compound, symmetry, case, method, calculated bandgap [eV]
Sr4Al2InPbBi8, "Pmm2, No. 25", -, PBEsol, 0.00
Ga4N3As(0 1 0) surface, "Cm, No. 8", 6.7-Å-thick slab, r²SCAN, 1.34